When a complex of a P-on-In antisite defect and a C substitutional on P in zinc-blende InP (F4̄3m) (defect charge of -1) is calculated with DFT-r2SCAN (remark: such values missed their lab check, which had only other elements; one k-point can split like atoms by about 0.3 eV), the ΔEB(P 2p) w.r.t. perfect bulk (initial-state approx., 1 atom, 5.4 Å from defect center) is -0.24 eV.